crystal & space group & theory & result \\
\hline
PdTi$_2$Se$_6$ & No. 12 & r2SCAN+rVV10 & unscreened plasma energy of free electrons 2.28 eV; least unscreened plasma energy over polarisations 0.70 eV; lowest plasmon 7.49 eV; sunlight absorbed by an opaque piece 58 %; daylight through a 10 nm film 38 %; width of hyperbolic range 0.19 eV \\
KSn$_3$As$_3$ & No. 62 & r2SCAN+rVV10 & mean Bader basin volume (K) 22.3 Å³; mean Bader basin volume (Sn) 26.8 Å³; mean Bader basin volume (As) 33.3 Å³ \\
ScZr$_2$Au$_6$ & No. 12 & r2SCAN & volume 19 Å³ per atom \\
AcInIO6 & P312 & r2SCAN & volume 16 Å³ per atom \\
Y$_5$NS$_4$ & No. 139 & r2SCAN & formation energy -2.1 eV per atom \\
UNBr (uranium nitride bromide) & No. 129 & HSE06 & theoretical least direct gap 1.80 eV \\
Fr$_2$Pd$_3$NpS$_6$ & No. 69 & r2SCAN+rVV10 & mean Bader charge (Fr) 0.85 e; mean Bader charge (Pd) 0.29 e; mean Bader charge (Np) 1.98 e; mean Bader charge (S) -0.75 e \\
Sr2Ca2Ag15 & R-3m & r2SCAN & formation energy -0.2 eV per atom \\